Calculations on cubic BaSrSn (F-43m) with M05-2X yield a theoretical energy gap of 2.44 eV.

With evGW@r2SCAN, we obtain for monoclinic ordered Ga0.5Al1.5NP (Pm) (ε = +4.5% along [001], all other strain components zero) a theoretical energy gap of 1.85 eV.